Calculated properties

- β-Si3N4(0001) with 6.0 OH/nm² and 6.0 NH/nm², band of the bend of OH bonded to Si (4 modes per cell) at the reacting site before the step O-H* + Hf(NMe2)4 → O-Hf(NMe2)3* + HNMe2, 1.5 nm² cell: rev-vdW-DF2 (remark: not checked against measurements) out-of-plane IR intensity per cell 98 km/mol
- (101) surface of α-cristobalite SiO2 with 4.9 Q³ silanols/nm², band of the rock of CH3 bonded to C (mixed with the C-C stretch of CH3 bonded to C; the 4th highest in wavenumber of 5 such; 2 modes per cell) at the reacting site after the step O-HfCl3* + tBuOH → O-HfCl2(OtBu)* + HCl (earlier: HfCl4 binds at O-H and loses Cl as HCl), 1.6 nm² cell: PBEsol (remark: not checked against measurements; the product may have lower forms; rough, from few k-points) IIR per cell (in-plane, x + y) 2.8 km/mol
- clean Si(001)-2×1, band of the Ge-H stretch of GeH bonded to three Si (one mode per cell) at the reacting site after the step AsH3(g) → AsH2* + H* (at the two atoms of one dimer (bare Si and bare Ge)), 2.4 nm² cell: r2SCAN+rVV10 (remark: not checked against measurements; the product may have lower forms) out-of-plane IR intensity per cell 18 km/mol
- adsorbate-free Ru(0001), band of the symmetric Ru-C stretch of CH3 bonded to three Ru (one mode per cell) at the reacting site after the step AlMe2(OiPr) → AlMe(OiPr)* + Me*, 1.0 nm² cell: r2SCAN+rVV10 (remark: not checked against measurements; the product may have lower forms) out-of-plane IR intensity per cell 0.1 km/mol
- adsorbate-free Mo(110), band of the bend of CH bonded to two C and three Mo (mixed with the bend of CH bonded to two C, Mo and Pt; the 2nd highest in wavenumber of 4 such; one mode per cell) at the reacting site after the step Pt(MeCp)Me3 → Pt(MeCp)Me2* + Me*, 1.1 nm² cell: rev-vdW-DF2 (remark: not checked against measurements; other bonds also changed, which the equation doesn't show; the product may have lower forms) out-of-plane IR intensity per cell 0.8 km/mol
- amorphous InGaZnO4 with 6.9 OH per nm², band of the umbrella of CH3 bonded to Al (2 modes per cell) at the reacting site before the step O-H* + O-AlMe2* → (O)2AlMe* + CH4 (earlier: AlMe3 monomer binds at O-H and loses Me as CH4), 1.2 nm² cell: PBEsol (remark: not checked against measurements; one small patch, and a learned potential made the glass; rough, from few k-points) IIR per cell (in-plane, x + y) 67 km/mol